[DFT-r2SCAN] Mo (Im-3m), N-S pair (interstitial N and S on Mo's site), 108-site supercell, 2.84 Å apart, sharing no host neighbours, N beside 5 Mo: displacement of S from the ideal lattice site = 0.43 Å